Computed values

## Ga₂V₂Nb (space group #12)
r2SCAN meta-GGA results
plasma frequency: 3.36 eV
rms Fermi velocity: 3.65 ×10⁵ m/s
resistivity times mean free path: 17.0 ×10⁻¹⁶ Ω m²
lowest plasma frequency: 2.59 eV
highest plasma frequency: 3.74 eV
resistivity times mean free path along best axis: 14.1 ×10⁻¹⁶ Ω m²

## AuAgPdBa (space group #160)
r2SCAN meta-GGA results
plasma frequency: 4.64 eV
rms Fermi velocity: 7.23 ×10⁵ m/s
resistivity times mean free path: 17.6 ×10⁻¹⁶ Ω m²
lowest plasma frequency: 2.86 eV
highest plasma frequency: 5.31 eV
resistivity times mean free path along best axis: 13.8 ×10⁻¹⁶ Ω m²

## NbFe6Ge6 (space group P6/mmm)
r2SCAN meta-GGA results
plasma frequency: 2.32 eV
rms Fermi velocity: 2.28 ×10⁵ m/s
resistivity times mean free path: 24.2 ×10⁻¹⁶ Ω m²
lowest plasma frequency: 2.04 eV
highest plasma frequency: 2.79 eV
resistivity times mean free path along best axis: 20.9 ×10⁻¹⁶ Ω m²

## Zn₄Ag₂Ti (space group #65)
r2SCAN meta-GGA results
plasma frequency: 5.00 eV
rms Fermi velocity: 6.63 ×10⁵ m/s
resistivity times mean free path: 14.0 ×10⁻¹⁶ Ω m²
lowest plasma frequency: 4.80 eV
highest plasma frequency: 5.23 eV
resistivity times mean free path along best axis: 12.7 ×10⁻¹⁶ Ω m²

## Ga₅Mn₂Zr (space group #139)
r2SCAN meta-GGA results
plasma frequency: 3.78 eV
rms Fermi velocity: 5.17 ×10⁵ m/s
resistivity times mean free path: 20.3 ×10⁻¹⁶ Ω m²
lowest plasma frequency: 2.79 eV
highest plasma frequency: 4.19 eV
resistivity times mean free path along best axis: 17.7 ×10⁻¹⁶ Ω m²

## Al₄Au₃Ba₂Ge (space group #115)
r2SCAN meta-GGA results
plasma frequency: 4.00 eV
rms Fermi velocity: 5.17 ×10⁵ m/s
resistivity times mean free path: 17.1 ×10⁻¹⁶ Ω m²
lowest plasma frequency: 2.15 eV
highest plasma frequency: 4.65 eV
resistivity times mean free path along best axis: 12.8 ×10⁻¹⁶ Ω m²

## Co₂VNb (space group #123)
r2SCAN meta-GGA results
plasma frequency: 3.93 eV
rms Fermi velocity: 4.19 ×10⁵ m/s
resistivity times mean free path: 14.4 ×10⁻¹⁶ Ω m²
lowest plasma frequency: 3.92 eV
highest plasma frequency: 3.94 eV
resistivity times mean free path along best axis: 14.2 ×10⁻¹⁶ Ω m²

## Pd₆Mn₅Ge (space group #12)
r2SCAN meta-GGA results
plasma frequency: 3.55 eV
rms Fermi velocity: 4.78 ×10⁵ m/s
resistivity times mean free path: 20.3 ×10⁻¹⁶ Ω m²
lowest plasma frequency: 2.77 eV
highest plasma frequency: 4.73 eV
resistivity times mean free path along best axis: 12.2 ×10⁻¹⁶ Ω m²

## Ag₃PdHf₂ (space group #99)
r2SCAN meta-GGA results
plasma frequency: 3.13 eV
rms Fermi velocity: 5.21 ×10⁵ m/s
resistivity times mean free path: 26.9 ×10⁻¹⁶ Ω m²
lowest plasma frequency: 1.76 eV
highest plasma frequency: 3.63 eV
resistivity times mean free path along best axis: 20.1 ×10⁻¹⁶ Ω m²

## Fe₃Ti₂Zr (space group #123)
r2SCAN meta-GGA results
plasma frequency: 5.19 eV
rms Fermi velocity: 4.36 ×10⁵ m/s
resistivity times mean free path: 9.20 ×10⁻¹⁶ Ω m²
lowest plasma frequency: 4.68 eV
highest plasma frequency: 5.43 eV
resistivity times mean free path along best axis: 8.17 ×10⁻¹⁶ Ω m²

## Hf4AuSb (space group C2/m)
r2SCAN meta-GGA results
plasma frequency: 3.59 eV
rms Fermi velocity: 4.53 ×10⁵ m/s
resistivity times mean free path: 18.7 ×10⁻¹⁶ Ω m²
lowest plasma frequency: 2.66 eV
highest plasma frequency: 4.28 eV
resistivity times mean free path along best axis: 13.6 ×10⁻¹⁶ Ω m²

## AuAg₃La (space group #107)
r2SCAN meta-GGA results
plasma frequency: 4.34 eV
rms Fermi velocity: 6.33 ×10⁵ m/s
resistivity times mean free path: 17.4 ×10⁻¹⁶ Ω m²
lowest plasma frequency: 4.09 eV
highest plasma frequency: 4.80 eV
resistivity times mean free path along best axis: 14.1 ×10⁻¹⁶ Ω m²